First-principles data

| formula | case | method | remark | highest temperature of the ALD window (scanned from 50 to 400 °C) [°C] |
|---|---|---|---|---|
| RhAl thermal ALD on Al/Rh-terminated RhAl(110) using sequential pulses of [RhCl(CO)2]2, Al(CH3)3 and H2 | doses: 10 Pa for 2 s then 100 Pa for 10 s then 100 Pa for 10 s, with 5 s purges | a mean-field microkinetic model on rev-vdW-DF2 (worse than guessing on published processes) | this model missed its lab check; growth from the precursor alone may be false; the model has no sink for the precursor's carbon, so any that stays limits growth; no sign that the precursor is stable; the film may be impure | 300 |
| thermal atomic layer deposition of Mo on Mo(110) using Mo(C6H6)(CO)3, O2 and CH3OH, pulsed in that order | doses: 10 Pa for 2 s then 100 Pa for 10 s then 100 Pa for 10 s, with 5 s purges | a mean-field microkinetic model on r²SCAN+rVV10//rev-vdW-DF2 (worse than guessing on published processes) | this model missed its lab check; the model has no sink for the precursor's carbon, so any that stays limits growth; no sign that the precursor is stable; saturation is unsure, as dense layers rebuild the surface | 250 |
| thermal ALD of Ir on Ir(111) from IrCl(CO)3, then N2O | doses: 10 Pa for 2 s then 100 Pa for 10 s, with 5 s purges | a mean-field microkinetic model on optB88-vdW//rev-vdW-DF2 (worse than guessing on published processes) | this model missed its lab check; the model has no sink for the precursor's carbon, so any that stays limits growth; no sign that the precursor is stable; near this end, may be a numerical spike; near this end, a gap in growth may be false, as a full layer can jam in the model; near this end, growth may be false, as it's under a layer whose volatility is assumed | 225 |
| Rh(CH2CHCH2)3/purge/SiH2Cl2/purge sequence for thermal RhSi ALD on MnP-structured RhSi(011) with Si termination (cell axes b < a < c) | doses: 10 Pa for 2 s then 100 Pa for 10 s, with 5 s purges | a mean-field microkinetic model on r²SCAN+rVV10//rev-vdW-DF2 (worse than guessing on published processes) | this model missed its lab check; growth from the precursor alone may be false; the precursor already loosens a ligand as it lands; the model has no sink for the precursor's carbon, so any that stays limits growth; no sign that the precursor is stable; some by-products' volatility is assumed | 350 |